Computed values

When intermetallic TaNi6Cd (space group P4/mmm) is calculated with GGA-PBEsol (remark: doubtful: two programs disagree under PBEsol), the n(589 nm) is 2.925.
When CuVO3 (space group Im-3) is calculated with GGA-PBEsol, the n(589 nm) is 1.649 and the n(193 nm) is 1.777.
We ran r²SCAN on PbHgAg2S2Te2 (space group Aem2) (remark: doubtful) and found that its n(589 nm) is 2.651.
We ran r²SCAN on RbKAg2Cl6 (rubidium potassium silver chloride) (space group P-1) (at a pressure of 8 GPa) and found that its n(589 nm) is 1.131, its k (589 nm) is 0.719, its n(193 nm) is 2.155 and its k (193 nm) is 0.245.
When Cu2AgS2O10 (space group C2/m) (-3% uniaxial strain parallel to [010]) is calculated with r²SCAN, the n(589 nm) is 1.084, the k (589 nm) is 0.781, the n(193 nm) is 1.776 and the k (193 nm) is 0.124.
When SnNa2SeTe (space group P2_1/m) is calculated with r2SCAN50, the n(589 nm) is 2.497, the k (589 nm) is 0.000, the n(193 nm) is 1.746 and the k (193 nm) is 1.254.
When Sr2MnNbO6 (strontium manganese niobium oxide) (space group Fm-3m) (starting from the I4/mmm structure) is calculated with r²SCAN (remark: doubtful: the cell's symmetry or starting geometry may have kept it from a lower structure), the n(589 nm) is 1.838.
When intermetallic Zr3Ru (space group Pm-3n) is calculated with GGA-PBEsol (remark: doubtful: two programs disagree under PBEsol), the n(589 nm) is 3.740 and the k (589 nm) is 4.859.
We ran GGA-PBEsol on ZrVCN (space group P4mm) and found that its n(589 nm) is 2.759, its n(193 nm) is 2.053 and its k (193 nm) is 1.776.
When Cu2BeGeS4 (space group Ama2) is calculated with HSE (remark: doubtful: two programs disagree under PBEsol), the n(589 nm) is 2.740.
We ran SCAN on Pb4HgSeTe4 (space group I4/mmm) (remark: doubtful) and found that its n(589 nm) is 4.776.
When InB3NP3 (space group Pm) (at a pressure of 12 GPa) is calculated with SOGGA (remark: doubtful), the n(589 nm) is 3.224 and the k (589 nm) is 2.778.
When Hf4Si2AsS (space group P-6m2) is calculated with MS-PBEl (remark: doubtful), the n(589 nm) is 2.953 and the k (589 nm) is 2.888.
When intermetallic Rb2Al2PbSn (space group P4mm) (with the lattice vectors of Rb2In2PbSn) is calculated with GGA-PBEsol, the n(589 nm) is 2.610, the n(193 nm) is 0.274 and the k (193 nm) is 1.312.
When intermetallic Nb4RhCu (space group Cmmm) is calculated with GGA-PBEsol (remark: doubtful: two programs disagree under PBEsol), the n(589 nm) is 3.432.
We ran GGA-PBEsol on Ba3MoSe6 (barium molybdenum selenide) (space group C2/m) (remark: doubtful) and found that its n(589 nm) is 2.053.
We ran r2SCAN0 on Ag6Si2O7 (space group P2/c) and found that its n(589 nm) is 2.109, its n(193 nm) is 2.103 and its k (193 nm) is 0.704.
When Zr2WSi2 (zirconium tungsten silicide) (space group P4/mbm) (biaxial ε∥ = +2.4%, (001) plane) is calculated with GGA-PBEsol (remark: doubtful), the n(589 nm) is 3.574.
We ran r²SCAN on intermetallic Hf2Co2Zn (space group Immm) (remark: doubtful: two programs disagree under PBEsol) and found that its n(589 nm) is 3.492, its k (589 nm) is 3.504 and its k (193 nm) is 2.200.
We ran GGA-PBEsol on α-Ta2C (space group P-3m1) and found that its n(589 nm) is 3.412 and its n(193 nm) is 2.178.
We ran r²SCAN on BaNb4O6 (barium niobium oxide) (space group P4/mmm) and found that its n(589 nm) is 3.151, its n(193 nm) is 1.725 and its k (193 nm) is 1.428.
We ran r²SCAN on intermetallic Ta7Ni (space group I4/mmm) (remark: doubtful: two programs disagree under PBEsol) and found that its n(589 nm) is 2.739 and its k (589 nm) is 3.970.
We ran r²SCAN on PbGe2SSe2 (space group Imm2) (at 6 GPa) (remark: doubtful) and found that its n(589 nm) is 5.371.
When intermetallic TaCoNi2 (space group Amm2) is calculated with GGA-PBEsol (remark: doubtful: two programs disagree under PBEsol), the n(589 nm) is 4.697 and the k (193 nm) is 2.519.